* otherwise clean InP(001)-2×4 with mixed dimers, reaction C(CH3)3* → H* + CH2C(CH3)2(g) (β-hydride elimination; the group's β H atom goes to a surface P atom that is bonded to its site) at the two atoms of one dimer (In-C(CH3)3 and bare P), 2.77 nm² cell: r2SCAN+rVV10 transition-state interatomic distance of the H–P bond made in the reaction 1.55 Å, transition-state interatomic distance of the C–H bond broken in the reaction 1.62 Å, transition-state interatomic distance of the In–C bond broken in the reaction, smaller of two values 2.38 Å, transition-state interatomic distance of the In–C bond broken in the reaction, larger of two values 3.09 Å, lower bound on the TS imaginary frequency 821 cm^-1
* a-InGaZnO<sub>4</sub> (cooling rate 3 K/ps), Zn atom (bonded to 4 O; 2.72 Å from the defect) at an O vacancy with one H 3.7 Å away (charge -1; as H on metal; the missing O was bonded to 1 In, 1 Ga and 2 Zn; the metals nearest to the vacant site are Ga at 1.2 Å, Ga at 1.7 Å, Ga at 2.8 Å, Zn at 3.0 Å and In at 3.3 Å): DFT (r2SCAN) (remark: such values missed their lab check; a learned potential made the glass; it may ionize in a larger cell; metals trap two of the electrons, and in HSE06 such forms are almost never as stable as charge +1; the sign means little, as η is near 1) ⁶⁷Zn NMR quadrupolar coupling parameter C_Q 19.5 MHz, η<sub>Q</sub> 0.94
* HfO<sub>2</sub>, O knock-on, monoclinic baddeleyite structure with a < b < c and β = 99°, knocked-on atom with 3 bonded Hf neighbours, 192-atom cell, 0 K, initial velocity along [-0.48 0.21 1], 46° from aiming at a bonded neighbour, path missing the O atom 2.5 Å ahead by 1.1 Å, single trajectory after a 88.7 eV recoil: r2SCAN molecular dynamics (remark: the pseudopotentials are a few % off in the closest collision) PKA kinetic energy at t = 313.81 fs 0.42 eV, PKA kinetic energy at t = 469.51 fs 0.09 eV, PKA kinetic energy at t = 702 fs 0.21 eV
* Zn and Sn co-doped wurtzite GaN (16.7% and 16.7% of cation sites, respectively), zero external stress, single Ga<sub>32</sub>Zn<sub>8</sub>Sn<sub>8</sub>N<sub>48</sub> SQS cell, lowest-lying free (unconstrained) switching path found, 48-f.u. cell: r2SCAN+rVV10 V/N<sub>cation</sub> at the transition state 24.56 Å^3, axial ratio c/a of the saddle-point configuration 1.644, computed energy band gap (at the transition state) 0.63 eV
* TaF adsorbed on F-precovered (8.6 nm⁻²) Al-terminated Al<sub>3</sub>Ta(110), in-plane cell area 1.4 nm²: rev-vdW-DF2 (remark: the surface itself rearranges; the layer rearranges into a higher form than its reference, and a lower one may exist) d<sub>min</sub>(Ta–Al), adsorbate Ta to surface Al 2.64 Å, minimum Ta-Ta bond length between adsorbate and surface 2.86 Å, length of the Ta–F bond in the adsorbed state 1.88 Å
* metathesis reaction Co(CH<sub>2</sub>CHCH<sub>2</sub>)(CO)<sub>3</sub> + SiCl<sub>4</sub> → CoCl(CO)<sub>3</sub> + SiCl<sub>3</sub>CH<sub>2</sub>CHCH<sub>2</sub> in the gas phase: PBE0-D3(BJ)//ωB97X-D3(BJ) (remark: not checked against measurements) ΔH<sub>TS</sub> (T = 298 K, triplet, step 2/2, rel. to separated reactants) 75.7 kJ mol⁻¹
* low-cristobalite SiO<sub>2</sub>(101) (single-silanol coverage: 4.9 nm⁻²), band of the antisymmetric Ti-O stretch of O bonded to C and Ti (mixed with the O-C stretch of CH3 bonded to O; one mode per cell) at the reacting site after the step Hf-O-H* + Ti(OMe)4 → Hf-O-Ti(OMe)3* + MeOH (earlier: HfCl4 binds at O-H and loses Cl as HCl, then H2O replaces the grafted group's Cl with OH, releasing HCl (three times)), in-plane cell area of 1.6 nm²: DFT-PBEsol (remark: such values missed their lab check in r2SCAN+rVV10; the product may have lower forms) harmonic frequency 639 cm^-1
* hexagonal GaN, Be<sub>Ga</sub>-Ca<sub>Ga</sub> associate, spin magnetic moments of 1 and 0 μB in charge states +1 and 0, respectively: HSE06 + one-dimensional multiphonon theory (remark: other routes probably dominate; such values missed their lab check badly, and real capture can be far faster) direct MPE electron capture cross section at 300 K (initial charge +1) 3.9e-21 cm², direct MPE electron capture cross section at 150 K (initial charge +1) 1.1e-21 cm², direct MPE electron capture cross section at 450 K (initial charge +1) 2.4e-20 cm², direct multiphonon rate coefficient for electron capture at T = 300 K into the defect with initial charge q = +1 1e-13 cm³/s, local Arrhenius activation energy of the electron-capture cross-section σ<sub>n</sub> at about 300 K, trap charge +1 before capture 0.09 eV
* HfSiO4 (I41/amd), F on O's site next to a vacancy of O, charge 0, spin 1/2, about Cs symmetry, nucleus: O with 1 Si at 1.63 Å and 2 Hf at 2.13 to 2.24 Å, 2.97 Å from the atom with the most spin: PBEsol on HSE06 geometries (remark: this charge is never the stable one; the sign means little, as η is near 1) ¹⁷O C<sub>Q</sub> -2.62 MHz
* amorphous multicomponent oxide with In, Ga and Zn cations in a mole ratio of 3:2:1, O atom (bonded to 3 In and 1 Zn; 3.01 Å from the defect) at an O vacancy (charge 0; the missing O was bonded to 2 In, 1 Ga and 1 Zn; nearest metals Ga at 1.5 Å, In at 2.1 Å, In at 2.6 Å, Zn at 2.9 Å and Zn at 3.0 Å): DFT (r2SCAN) (remark: such values missed their lab check; a learned potential made the glass; the sign means little, as η is near 1) ¹⁷O quadrupolar coupling constant C_Q 2.87 MHz, η<sub>Q</sub> 0.91
* 4H-SiC, Mg<sub>Si</sub>-P<sub>C</sub> associate, 4H, Q = +1, total spin S = 1, k-site C and k-site Si, approximate Cs site symmetry: PBEsol on HSE06 geometries total spin-up minus spin-down population of the C atoms 1.66 electrons, total spin-up minus spin-down population of the Mg atoms 0.08 electrons, total spin-up minus spin-down population of the P atoms 0.10 electrons, total spin-up minus spin-down population of the Si atoms 0.17 electrons
* gas-phase reaction Sn(CH<sub>3</sub>)Cl<sub>3</sub> + HCl → SnCl<sub>4</sub> + CH<sub>4</sub>: transition-state theory with Eckart tunneling on ωB97M-V//ωB97X-D3(BJ) (remark: this method missed its lab check on rates) log10 of the high-pressure-limit rate constant (cm³ molecule⁻¹ s⁻¹) at 100 °C -34.2, log10 of the high-pressure-limit rate constant (cm³ molecule⁻¹ s⁻¹) at 200 °C -29.9, log10 of the high-pressure-limit rate constant (cm³ molecule⁻¹ s⁻¹) at 300 °C -27.0, log10 of the high-pressure-limit rate constant (cm³ molecule⁻¹ s⁻¹) at 400 °C -24.9
* amorphous Si2N2O, reaction Si-N + CH3OH → Si-OCH3 + H-N of one molecule with one Si-N bond, at one 1.75 Å bond picked as typical, with the attacked Si bonded to 1 O and 3 N, and the leaving N to 3 Si at angles of 87° and 134° to the bond: transition-state theory on r2SCAN+rVV10 (remark: not checked against measurements; a learned potential made the glass; other bonds change too; may be several orders of magnitude too high; the attacked bond doesn't fully break; no tunnelling or back reaction) log10 per-bond rate (s⁻¹, equilibrated with 1 bar of gas, 25 °C) -44.8
* decomposition of surface-bound CH<sub>3</sub>CH(CH<sub>3</sub>)OH to surface-bound CH<sub>3</sub>CH(CH<sub>3</sub>)O and H on Rh(111) with 3.0 coadsorbed CH<sub>2</sub>CHCH<sub>2</sub> per nm², in-plane cell area 1.01 nm²: r2SCAN+rVV10//rev-vdW-DF2 (remark: the same calculation in rev-vdW-DF2 missed its lab check on clean surfaces' barriers; the slab's lower magnetic state isn't used) reaction barrier measured from the adsorbed reactant 0.66 eV
* the reaction Al(N(CH3)2)3* → Al(N(CH3)2)2* + N(CH3)2* on Al/Sc-terminated Al3Sc(111) precovered with 2.0 acac per nm², 2.03 nm² cell, acac: acetylacetonate: rev-vdW-DF2 (remark: this method missed its lab check on clean surfaces' barriers) transition-state energy referenced to the vapour-phase reactant -0.91 eV, ΔΔE_TS (covered − clean, each vs. gas phase) 0.63 eV
* LiF(100) facet, ligand transfer F* + CH3COOH → CH3COO* + HF, which hands CH3COO to a top Li atom (originally bonded to 5 F), surface area of 1.18 nm² per cell: HSE06-D3(BJ)//r2SCAN+rVV10 (remark: not checked against measurements; the ligand ends on another atom) E<sub>rxn</sub>, isolated reactants to isolated products 0.44 eV
* amorphous multicomponent oxide with In, Ga and Zn cations in a mole ratio of 10:1:1, Ga atom (neighbours O at 1.84, 1.85, 1.90 and 1.91 Å; nearest metal In at 2.96 Å), pristine structure from quench run 7: DFT (r2SCAN) (remark: not checked against measurements; a learned potential made the glass) Ga 1s binding energy shift in the initial-state approximation, relative to the Ga mean in the pristine film 0.14 eV
* α-AlF<sub>3</sub>(01-12) at the hexacoordinated surface site, ligand transfer F* + BCl3 → Cl* + BFCl2, which hands Cl to a top Al atom (originally bonded to 6 F), surface area of 1.92 nm² per cell: RPBE//r2SCAN+rVV10 (remark: r2SCAN+rVV10 missed its lab check on barriers; a lower path may exist) activation energy E<sub>a</sub>, referenced to the adsorbed state 0.78 eV, TS energy relative to separated reactants 0.95 eV, reverse activation barrier relative to the adsorbed products 0.72 eV
* the reaction MoOBr* → MoBr* + O* on Si-terminated Mo5Si3(110): RPBE//rev-vdW-DF2 (remark: this method puts whole depositions too far uphill) ΔE<sub>rxn</sub> (species adsorbed separately) -0.12 eV
* CH<sub>3</sub>CCCHCCHCH* → CHCHCCHC* + CH<sub>3</sub>C* on Co/Si-terminated CoSi<sub>2</sub>(110): RPBE//rev-vdW-DF2 reaction barrier measured from the adsorbed reactant 1.26 eV
* amorphous multicomponent oxide with In, Ga and Zn cations in a mole ratio of 2:1:3, Zn atom (bonded to 4 O; 3.20 Å from the defect) at two interstitial H from a split H2 (charge 0; as one H on metal and a hydroxyl; the metals nearest to either H are Zn at 1.7 Å, Zn at 1.8 Å, Zn at 2.2 Å, In at 2.6 Å and In at 2.8 Å): HSE06 on r2SCAN geometries (remark: such values missed their lab check; a learned potential made the glass) ⁶⁷Zn NMR quadrupolar coupling parameter C_Q 18.7 MHz
* a-Ga<sub>2</sub>O<sub>3</sub>, O atom (neighbours Ga at 1.84 Å (which has 4 O), Ga at 1.91 Å (4 O), Ga at 2.01 Å (3 O); 2.95 Å from the defect) at an O vacancy (charge 0; the missing O was bonded to 3 Ga; nearest metals Ga at 1.4 Å, Ga at 1.5 Å, Ga at 2.3 Å, Ga at 3.3 Å and Ga at 3.3 Å), broadening of 1 eV, energy axis shifted so the ZnO peak matches experiment: r2SCAN with a full core hole (remark: such values missed their lab check; a learned potential made the glass) O K-edge absorption threshold (taken at a cross-section of 0.25 Mb) 532.48 eV, centroid energy of the O K-edge absorption spectrum between 528 and 548 eV 538.40 eV, O K-edge XAS peak position (1st of 3 peaks) 535.6 eV, position of the 2nd of 3 oxygen K-edge absorption peaks 538.4 eV, energy position of peak 3 of 3 in the O K-edge absorption spectrum 540.4 eV
* monoclinic ZrO2 (P21/c), Tc on Zr's site, charge -1, spin 1, about C1 symmetry, nucleus: Zr with 7 O at 2.05 to 2.27 Å, 3.18 Å from the atom with the most spin: DD-PBE0 on HSE06 geometries (remark: not checked against measurements) quadrupolar coupling constant of ⁹¹Zr -19.6 MHz
* zinc-blende GaP (F-43m), W on Ga's site, charge +1, spin 1, about Td symmetry, nucleus: W with 4 P at 2.36 Å, part of the defect and with the most spin: hybrid DFT (HSE06) (remark: transition-metal guests' couplings missed their lab check; much of the isotropic part may be the PAW potential's error; the PAW potential made test molecules' isotropic parts too large; the orbital term is left out, and may be large; the isotropic part lacks core polarization; in a test radical the isotropic part was over 25% off the all-electron value) smallest-magnitude principal value of A(¹⁸³W) -55.5 MHz, tungsten-183 principal hyperfine parameter (middle by magnitude) -55.5 MHz, largest-magnitude principal value of the ¹⁸³W hyperfine tensor -55.5 MHz
* clean (100)-oriented TiN surface, F atom (bonded to C, and to Ti of the surface; one of 2 alike) of intact adsorbed CH2F2, coverage = 0.86/nm2: RPBE ΔSCF on r2SCAN+rVV10 geometries (remark: not checked against measurements; the hole is probably overscreened in this small cell) BE(F 1s) + Φ(adsorbate-free surface) − BE(F 1s, F bonded to C in CH<sub>2</sub>F<sub>2</sub> gas) -2.26 eV
* conversion of adsorbed Ru(acac)2(CO)<sub>2</sub> into adsorbed Ru(CH<sub>3</sub>C(O)CHC(CH<sub>2</sub>)O)(acac)(CO)<sub>2</sub> plus adsorbed H on Ru(0001) covered beforehand with 12.6 Si per nm², 1.59 nm² cell, acac: acetylacetonate: rev-vdW-DF2 (remark: this method missed its lab check on clean surfaces' barriers; the surface itself rearranges; an adsorbed state may be short-lived; the layer has a lower arrangement that the search missed; the search may have missed a lower arrangement of the layer; DFT didn't follow the whole path) reaction barrier measured from the adsorbed reactant 0.83 eV
* hydroxylated alpha-Al<sub>2</sub>O<sub>3</sub> (0001) carrying 15.3 × 10¹⁴ bridging OH/cm², band of the antisymmetric deformation of CH3 bonded to C (mixed with the scissor of CH2 bonded to two C; 2 modes per cell) at the reacting site after the step O-H* + Si(nPr)Cl3 → O-Si(nPr)Cl2* + HCl, in-plane cell area of 1.4 nm²: rev-vdW-DF2 (remark: not checked against measurements; the product may have lower forms) I<sub>IR</sub> per cell (E ⊥ surface) 7.8 km/mol
* CuAl<sub>2</sub> (No. 140), self-supporting film (orientation (110), thickness 3.11 nm), 29 atomic layers, Al termination on both faces, as-cut d<sub>12</sub> = 1.35 Å to the subsurface Al layer, ordered H overlayer on the top face, coverage 4.9 atoms nm⁻²: RPBE on rescaled r2SCAN geometries (remark: not checked against measurements) adsorption energy per H atom relative to ½ H<sub>2</sub> (negative = bound, no ZPE) -0.21 eV
* RuSi (No. 221), vacancy-mediated migration of Hf, substitutional on the Si site, paired with a Si vacancy, chemical potentials limited by the elemental phases or spontaneous vacancy formation, competing compounds neglected: optB86b-vdW on r2SCAN geometries (remark: the same calculation in r2SCAN missed its lab check; diffusion in real samples may be far faster) E<sub>a</sub> for diffusion, equilibrium c<sub>v</sub>, Ru-rich 3.49 eV, E<sub>a</sub> for diffusion, equilibrium c<sub>v</sub>, Si-rich 4.09 eV
* monoclinic HfO2(001) between Ti3AlC(001) electrodes, O atom (bonded to 3 Hf at 2.01 to 2.22 Å; 2.9 Å from the defect's centre; 4.8 Å into the monoclinic HfO2(001) from the electrode's outer plane) at Cl on O's site (2.2 Å into the monoclinic HfO2(001) from the electrode's outer plane) in a stack: r2SCAN ΔSCF (remark: atoms' shifts narrowly missed their lab check; one small model of the interface; the stack's own moments are left out; the oxide's binding energies are probably too high) O 1s XPS peak position in binding energy (E<sub>F</sub> = 0, calibrated to one measured peak) 531.43 eV
* F-adsorbed cubic TaN(100) (θ = 7.8 F/nm², initially adsorbate-free surface), reaction F(g) → F(surface), surface area of 0.77 nm² per cell: rev-vdW-DF2//r2SCAN+rVV10 (remark: not checked against measurements; r2SCAN+rVV10's magnetism here may be an artefact; the starting surface has a lower form) average ΔE of reaction over the coverage range from zero to the present coverage -5.63 eV
* P42/nmc tetragonal Hf<sub>0.5</sub>Zr<sub>0.5</sub>O<sub>2</sub>, Tb on 18.8% of cation sites, compensating O vacancies on 4.69% of O sites, cell and ions relaxed to zero stress, single Hf<sub>13</sub>Zr<sub>13</sub>Tb<sub>6</sub>O<sub>61</sub> SQS cell: r2SCAN+rVV10 (remark: the tetragonal cell is distorted, and is tetragonal only on average; nearer to cubic than to tetragonal) cell volume per cation 34.00 Å^3